Computed values

Formula, Symmetry, Case, Functional, Result
monoclinic ZrO2, "P2_1/c, monoclinic", "O-site Se, Wyckoff position 4e, coordinated by 3 Zr and 1 O at an average distance of 2.21 Å", DFT-HSE06, "distance from the Se atom to its nearest neighbour, O (charge +6) 1.72 Å; displacement of the Se atom from the lattice site (charge +6) 1.85 Å; distance from the Se atom to its nearest neighbour, O (charge +4) 1.77 Å; displacement of the Se atom from the lattice site (charge +4) 1.87 Å; distance from the Se atom to its nearest neighbour, O (charge +2) 1.94 Å; displacement of the Se atom from the lattice site (charge +2) 1.48 Å"
anatase TiO2, "I4_1/amd, tetragonal", O-site Se, DD-RSH-CAM, "distance from the Se atom to its nearest neighbour, O (charge +6) 1.68 Å; displacement of the Se atom from the lattice site (charge +6) 1.93 Å; distance from the Se atom to its nearest neighbour, O (charge +2) 1.87 Å; displacement of the Se atom from the lattice site (charge +2) 1.11 Å; distance from the Se atom to its nearest neighbour, Ti (charge 0) 2.36 Å; displacement of the Se atom from the lattice site (charge 0) 0.77 Å"
alpha-quartz SiO2, P3221, Se on O's site, DFT-r2SCAN, "distance from the Se atom to its nearest neighbour, O (charge +2) 1.94 Å; displacement of the Se atom from the lattice site (charge +2) 1.09 Å; distance from the Se atom to its nearest neighbour, Si (charge +1) 2.28 Å; displacement of the Se atom from the lattice site (charge +1) 0.75 Å; distance from the Se atom to its nearest neighbour, Si (charge 0) 2.17 Å; displacement of the Se atom from the lattice site (charge 0) 0.71 Å"